Computed values

amorphous Ga-Zn oxide (Ga:Zn = 1:1), Ga atom (neighbours O at 1.85, 1.85 and 1.85 Å; nearest metal Zn at 3.01 Å; 2.0 Å from the defect) with the most spin in its sphere at an O vacancy (charge +1; the missing O was bonded to 3 Ga; nearest metals Ga at 1.8 Å, Ga at 2.0 Å, Ga at 2.1 Å, Zn at 3.3 Å and Zn at 3.6 Å); HSE06 on r2SCAN geometries (remark: not checked against measurements; a learned potential made the glass; this method's Ga and In couplings were 30 to 70% too small in two measured radicals; the isotropic part lacks core polarization; this form is never the stable one in HSE06); isotropic component of the ⁶⁹Ga hyperfine coupling tensor: 2107 MHz; ⁶⁹Ga hyperfine tensor principal component with the smallest absolute value: 2032 MHz; intermediate-magnitude principal value of the ⁶⁹Ga hyperfine tensor: 2033 MHz; ⁶⁹Ga hyperfine tensor eigenvalue of greatest magnitude: 2256 MHz
tetragonal perovskite BaTiO3, interstitial fluorine atom; DFT (r2SCAN) (remark: the perfect host is probably unstable at 0 K); d_min(F–Ti), q = +1: 2.12 Å; d_min(F–Ti), q = -1: 1.94 Å
free-standing (-111) slab of monoclinic (P21/c) Hf0.5Zr0.5O2 with 5 cation layers, Hf and Zr in alternate planes, with 1 NH3 taken up on each face per 44 Å² cell; PBEsol on r2SCAN+rVV10 geometries (remark: not checked against measurements); γ_surf (mean of both faces, relative to the crystal and free NH3 at 0 K): 0.70 J/m2; energy with respect to the bulk monoclinic (P21/c) phase and isolated NH3 at 0 K: 192.9 meV per cation; reaction energy per NH3 taken up by the bare film (negative if exothermic): -1.164 eV
hydroxylated (111) surface of bixbyite In2O3 with 3.4 bridging OH groups per nm², following adsorption of 1.1 HCl per nm², 1.78 nm² cell; rev-vdW-DF2//r2SCAN+rVV10 (remark: a rebuilt layer, which a real surface needn't reach); modification-induced vacuum level shift, measured against the potential deep inside the slab: 0.66 eV
alpha-AuSe (No. 12), r2SCAN structure, axes b < c < a; r2SCAN + SOC (remark: without dispersion, so weakly bound layers or chains may lie too far apart); ⟨vF⟩: 4.47 ×10⁵ m/s
gaseous Ru(C2H4)(CO)3⁻, doublet, anion of: tricarbonyl(ethylene)ruthenium; ωB97X-D3(BJ); min. Hirshfeld spin on one CO ligand: 0.09; max. Hirshfeld spin population per carbonyl ligand: 0.13
substitutional C on the Si site near the SiO2/4H-SiC(1-100) interface, 1.1 Å into the 4H-SiC from interface 1, at a site bonded to 3 C + 1 O; hybrid DFT (HSE06) (remark: one site in one model; includes a wider rearrangement of the stack; its rebonding leaves an atom further out short of a bond; this method missed its lab check); effective electron correlation energy, U_eff, of the defect in charge state +1: -0.37 eV
SnF4(001), reaction Sn(acac)* + F* + Sn(acac)2(g) → Sn(acac)2* + SnF(acac)(g) at a top Sn atom (originally bonded to 6 F), 1.65 nm² cell; r2SCAN+rVV10 (remark: not checked against measurements); energy change on ligand uptake: -0.11 eV
amorphous In-Ga-O with In:Ga = 3:1, In atom (neighbours O at 2.10, 2.14, 2.16, 2.20, 2.38 and 2.47 Å; nearest metal In at 3.17 Å; 4.55 Å from the defect) at an O vacancy (charge +1; the missing O was bonded to 1 In and 2 Ga; nearest metals Ga at 1.7 Å, In at 2.1 Å, Ga at 2.4 Å, Ga at 2.7 Å and Ga at 3.5 Å); LAK on r2SCAN geometries (remark: not checked against measurements; a learned potential made the glass; the isotropic part lacks core polarization; this form is never the stable one in HSE06); A_iso(¹¹⁵In): 58.7 MHz; ¹¹⁵In HFCC (smallest-magnitude principal component): 55.9 MHz; principal ¹¹⁵In hyperfine coupling constant of intermediate magnitude: 56.4 MHz; largest-magnitude principal value of the ¹¹⁵In hyperfine tensor: 63.7 MHz
diamond cubic Si, interstitial oxygen atom paired with an interstitial fluorine atom, charge 0, spin 1/2, about Cs symmetry, nucleus: O with 2 Si at 1.61 to 1.65 Å, part of the defect, 3.42 Å from the atom with the most spin; hybrid DFT (HSE06) (remark: this charge is never the stable one); ¹⁷O HFC principal value Aii (lowest in magnitude): -2.40 MHz; intermediate-magnitude principal value of the ¹⁷O hyperfine tensor: -2.51 MHz; largest-magnitude principal value of the ¹⁷O hyperfine tensor: -3.81 MHz; A_iso^core(¹⁷O): 0.29 MHz
gaseous ZnEt(OH), name: ethyl(hydroxo)zinc; CCSD(T)//ωB97X-D3(BJ) (remark: not checked against measurements; the ion is at best metastable); electron affinity E(optimized neutral) − E(optimized anion): -0.21 eV; vertical electron detachment energy of the anion: 0.41 eV
amorphous Si3N4 with 4.3 NH2 and 4.3 NH per nm², reaction N-H* + MoO2Cl2 → N-MoO2Cl* + HCl at a full inhibitor layer of methanesulfonic acid (bound by MeSO3H + NH2* → CH3SO3* + NH3; 3.4 per nm²), 1.16 nm² cell, gas at 10 Pa; transition-state theory on r2SCAN+rVV10 (remark: not checked against measurements; its edge-sharing tetrahedra may be unusually reactive; one patch of a glass that a learned potential made; the slab has a lower form; with estimated vibrations); log10 of net reaction events per site per second at 250 °C, disregarding competing reactions: -9.0; log10 of net reaction events per site per second at 400 °C, disregarding competing reactions: -7.2; log10 of net reaction events per site per second at 550 °C, disregarding competing reactions: -6.0
gaseous hexacarbonylchromium (Cr(CO)6), O atom (bonded to C; one of 6 alike), isolated molecule; r2SCAN on r2SCAN+rVV10 geometries; ground-state Bader charge of O: -1.14 e; Bader charge on O in the core-hole state, including the charge of the hole: -0.67 e
(Gd, Ce)-codoped Pbcn HfO2 with 6.25% Gd and 3.12% Ce on the cation sublattice and 1.56% compensating vacancies on the O sublattice, stress-free, one quasi-random Hf29Gd2CeO63 cell; HSE06 on r2SCAN+rVV10 geometries (remark: not checked against measurements); energy difference from the polar Pca2_1 phase, E − E(Pca2_1): 31.2 meV per formula unit
the reaction Mo(C6H6)* + O* → Mo(cyclo[CCHCHCHCHCH])* + OH* on Mo(321); RPBE//rev-vdW-DF2 (remark: this method puts whole depositions too far uphill); reaction energy at infinite separation of the adsorbed species: 0.29 eV
pristine Ru(0001), surface Ru atom (bonded to H and 9 Ru, and to Si of the adsorbate; 0.1 Å above the adsorbate-free surface's top heavy atom; one of 2 alike) beside reacted SiH2I2 (split into Si (on Ru), 2 × H (on Ru) and 2 × I (on Ru)), coverage 0.99 per nm²; r2SCAN on r2SCAN+rVV10 geometries (remark: other products may be lower); ground-state Bader charge of Ru: -0.23 e; Bader charge on Ru in the core-hole state, including the charge of the hole: -0.48 e